First-principles data

cuprite-structure silver oxide(111) surface, film thickness 10.7 Å by HSE06+D3(BJ)-ATM → theoretical lowest direct bandgap 1.514 eV [experiment: bulk Ag2O (Pn-3m): band gap 1.46 eV]